PBE0-D3(BJ)//ωB97X-D3(BJ) gives the vapor-phase oxidative addition (OA) step Ni(CO)3 + Cl2 → NiCl2(CO)3 (remark: the same calculation in ωB97M-V missed its lab check on transition metals' reaction enthalpies) a ΔrH(298 K) of -163.0 kJ/mol.

r2SCAN+rVV10 gives a C atom (bonded to 3 H and N; one of 4 alike) of intact adsorbed SiMe2(NMe2)2 on a-Al2O3 with F coverage of 7.2 nm⁻² (surface concentration Γ = 0.90 nm⁻²) (remark: one small patch, and a learned potential made the glass; the surface is metastable, as it has a lower form) a smallest bonded C–H distance of 1.09 Å, a d_max(C–H) of 1.10 Å, a C–N bond length of 1.49 Å and a Δz above the uppermost heavy atom of the adsorbate-free surface of 1.0 Å.

HSE06 predicts that the complex formed by niobium substituting for zirconium and lanthanum substituting for zirconium (Nb_Zr–La_Zr) in monoclinic ZrO2 (charge -1, spin 1/2, about C1 symmetry, nucleus: O with 1 Nb at 2.15 Å and 3 Zr at 2.16 to 2.27 Å, 2.15 Å from the atom with the most spin) has a ¹⁷O A_iso of 1.52 MHz, an anisotropic ¹⁷O hyperfine coupling constant b (A∥ = a + 2b) of -3.04 MHz, an e²qQ/h for ¹⁷O of -1.05 MHz, a quadrupole asymmetry parameter of 0.81, a N↑ − N↓ in the atom's Voronoi cell of 0.026 electrons and an integrated p spin density inside the atomic PAW sphere of 0.005 electrons.

LAK on r2SCAN geometries gives an O atom (bonded to 1 In and 2 Ga; 3.84 Å from the defect) at an O vacancy (charge 0; the missing O was bonded to 3 Ga; nearest metals Ga at 1.5 Å, Ga at 1.7 Å, Ga at 1.9 Å, Ga at 3.6 Å and Ga at 3.6 Å) in indium gallium oxide (amorphous, 1 In per 5 Ga) (remark: such values missed their lab check; a learned potential made the glass) a ¹⁷O QCC (C_Q) of 4.55 MHz.

RPBE predicts that substitutional Zn on the Rh site at the Σ3 (111)[1-10] symmetric tilt grain boundary of CsCl-type RhAl (solute coverage of one atom per 0.61 nm²) (remark: not checked against measurements; the fracture surfaces are metastable) has a Rice-Wang strengthening energy per solute atom (positive = strengthening, negative = embrittling), solute in its most stable site on either fracture surface of -1.12 eV.

r2SCAN+rVV10 predicts that the reaction Ge-O + HCl → Ge-Cl + H-O of one molecule with one Ge-O bond in amorphous GeO2 (at one 1.74 Å bond picked for a low product, with the attacked Ge bonded to 4 O, and the leaving O to 2 Ge at an angle of 136° to the bond, with the molecule beside it, before it reacts) (remark: a learned potential made the glass) has a Bader charge on the attacked Ge atom of 2.50 e, a leaving O Bader charge of -1.25 e, a Bader charge of the chlorine from the molecule of -0.35 e and a Bader effective charge of the H atom that undergoes transfer of 0.35 e.

r2SCAN+rVV10 + harmonic transition-state theory on rescaled rev-vdW-DF2 geometries and vibrations predicts that migration of the P atom deeper into C54-type TiSi2 at its Si-terminated (111) surface (with a < b < c, P at 1.5 atoms/nm², initial state the most stable surface site, final state the most stable site at most 2.15 Å beneath the surface) (remark: not checked against measurements; the clean surface is partly reconstructed; the saddle leads to a state with a displaced host atom) has a decimal logarithm of the rate constant k in reciprocal seconds at 200 °C of -19.6, a decimal logarithm of the rate constant k in reciprocal seconds at 300 °C of -14.0 and a decimal logarithm of the rate constant k in reciprocal seconds at 400 °C of -10.1.

HSE06 predicts that an O vacancy with added F near the interface of amorphous HfO2 on amorphous SiO2 (model 2) (1.0 Å into the amorphous HfO2 from interface 1) (remark: one site in one model; a lower structure may be missing; not checked against measurements) has an E_reaction (passivation, F2 reservoir) at EF = E_midgap of amorphous HfO2, negative for exothermic of -5.14 eV and a defect passivation energy using HF precursor, 1/2 H2 released, mid-gap Fermi level of amorphous HfO2 (negative = energy released) of -2.23 eV.